DFT results

compound & case & theory & remark & quadrupole coupling C_Q of ²H [MHz] & field-gradient asymmetry η \\
\hline
a-InGaZnO$_4$ at a low density of 5.24 g/cm³ & H atom (of a hydroxyl; nearest O at 0.973 and 2.17 Å; its O has In at 2.17 Å (which has 6 O), In at 2.17 Å (6 O)) at interstitial H (charge +1; as a hydroxyl; nearest metals In at 2.4 Å, In at 2.6 Å, Ga at 2.9 Å, Ga at 3.0 Å and Zn at 3.2 Å) & HSE06 on r2SCAN geometries & such values missed their lab check, which had only other elements; a learned potential made the glass & 0.281 & 0.05 \\